Computed values

compound & symmetry & case & functional & remark & substitution energy [eV] \\
\hline
MoCoGa intermetallic & F-43m & Ni atom occupying a Co lattice site (Ni_{Co}), 1 of 8 replaced & TM & doubtful: it includes the strain energy of another functional's geometry & 0.5 \\
thallium zirconium telluride Tl4ZrTe4 & C2/m & Sb atom occupying a Te lattice site (Sb_{Te}) (next to 4 Tl and 2 Zr), 1 of 12 replaced & PET-MAD-S 1.6 (machine-learned potential) & - & 1.4 \\
barium titanium sulfide BaTiS4 & C2/c & Nb atom occupying a Ti lattice site (Nb_{Ti}), 1 of 8 replaced & HSE06 & - & 1.4 \\
magnesium yttrium aluminum nitride MgY2AlN & P4/mmm & O atom occupying a N lattice site (O_{N}), 1 of 8 replaced & r2SCAN & - & -2.5 \\
Ruddlesden-Popper Ba2SnO4 & I4/mmm & Ti substituting for Sn, 1 in 5 & r2SCAN & - & -4.6 \\
β-molybdenum disilicide & - & C atom occupying a Si lattice site (C_{Si}), 1 of 18 replaced & r2SCAN & - & 3.8 \\
Pb2As3O6Br & P21/m & Si atom occupying an As lattice site (Si_{As}) (site 1 of 3), 1 of 12 replaced & PBEsol & - & -1.2 \\
ZnSiO3 (zinc metasilicate) & Ibam & Sn atom occupying a Zn lattice site (Sn_{Zn}), 1 of 8 replaced & PBEsol & - & 1.3 \\
indium sulfide In3S4 & P-1 & P atom occupying a S lattice site (P_{S}) (5-fold site), 1 of 20 replaced & r2SCAN+SOC & doubtful: it includes the strain energy of another functional's geometry & 0.7 \\
Ba3MnSb2O9 & P-3m1 & Sn substituting for Sb, 1 in 4 & PBEsol & - & -0.7 \\
CaAg2In2 intermetallic & Fmmm & Na atom occupying a Ca lattice site (Na_{Ca}), 1 of 6 replaced & r2SCAN & doubtful: it includes the strain energy of another functional's geometry & 1.2 \\
L12 SnNi3 & Pm-3m & Ga atom occupying a Ni lattice site (Ga_{Ni}), 1 of 24 replaced & MACE-MPA-0 (machine-learned potential) & - & 0.1 \\
rhenium arsenide Re3As7 & Im-3m & Sb atom occupying an As lattice site (Sb_{As}) (next to 1 As and 3 Re), 1 of 28 replaced & revTPSS & doubtful: it includes the strain energy of another functional's geometry & 0.4 \\
Sc2GeTe & R-3m & As atom occupying a Te lattice site (As_{Te}), 1 of 7 replaced & PET-OMAD-S (machine-learned potential) & - & 0.5 \\
TaCo2Al & Fm-3m & Cu substituting for Al, 1 in 8 & PBEsol & - & 1.2 \\
4H-Ge & P63/mmc & Mo substituting for Ge (site 2 of 2), 1 in 32 & r2SCAN+D3(BJ)-ATM & doubtful: it includes the strain energy of another functional's geometry & 2.7 \\
delta-SnAu & P63/mmc & Cd atom occupying an Au lattice site (Cd_{Au}), 1 of 16 replaced & SevenNet-l3i5 (machine-learned potential) & - & 0.5 \\
lanthanum platinum germanide La2Pt2Ge3 & P21/m & As atom occupying a Ge lattice site (As_{Ge}) (3-fold site), 1 of 12 replaced & PBEsol & - & -0.3 \\
CrCoP & Pnma & Se substituting for P, 1 in 8 & r2SCAN & doubtful: it includes the strain energy of another functional's geometry & 1.6 \\
6H-zinc sulphide & - & As atom occupying a Zn lattice site (As_{Zn}) (site 2 of 3), 1 of 24 replaced & r2SCAN+D3(BJ)-ATM & - & 4.3 \\
tin germanide Sn5Ge7 & P3 & As atom occupying a Ge lattice site (As_{Ge}) (next to 1 Ge and 3 Sn), 1 of 21 replaced & OFR2 & doubtful: it includes the strain energy of another functional's geometry & 0.1 \\
ordered Cd0.25Zn0.75S0.5Se0.5 & Cm & Cu atom occupying a Cd lattice site (Cu_{Cd}), 1 of 4 replaced & GAM & doubtful: it includes the strain energy of another functional's geometry & 1.6 \\
W2Ir3Zn intermetallic & P4/mmm & Ga atom occupying a Zn lattice site (Ga_{Zn}), 1 of 4 replaced & r2SCAN & - & -0.5 \\
Pt3Al intermetallic & P4/mbm & Ag atom occupying a Pt lattice site (Ag_{Pt}) (site 2 of 3), 1 of 24 replaced & MACE-MPA-0 (machine-learned potential) & - & 0.8 \\
manganese palladium telluride MnPdTe & R3m & vanadium atom occupying a Mn lattice site, 1 of 8 replaced & PET-OMat-S (machine-learned potential) & - & 0.6 \\
Ni2AuIn2 intermetallic & P3m1 & Pt atom occupying an Au lattice site (Pt_{Au}) (6-fold site), 1 of 6 replaced & r2SCAN+SOC & - & -0.1 \\
silver indium gallium selenide Ag3In2GaSe6 & C2 & Cd atom occupying an In lattice site (Cd_{In}) (site 1 of 3), 1 of 4 replaced & PET-OMat-S (machine-learned potential) & - & 0.5 \\
Hf2Zn3Al3 intermetallic & Pmmm & Ga atom occupying a Zn lattice site (Ga_{Zn}) (next to 4 Al, 4 Hf and 4 Zn), 1 of 12 replaced & r2SCAN & - & -0.3 \\
KLaSiS4 & P21 & Pb substituting for K, 1 in 4 & AM05 & doubtful: it includes the strain energy of another functional's geometry & 3.3 \\
hafnium vanadium telluride Hf2VTe6 & P-1 & In atom occupying a vanadium lattice site (In_{V}), 1 of 4 replaced & rVV10 & - & 0.5 \\
low-temperature monoclinic bismuth(III) phosphate & - & Mo atom occupying a P lattice site (Mo_{P}), 1 of 4 replaced & r2SCAN & - & 2.7 \\
ScTe & P6$_{3}$/mmc & Na replacing Sc, substituted fraction x = 1/16 & AM05 & doubtful: it includes the strain energy of another functional's geometry & 0.3 \\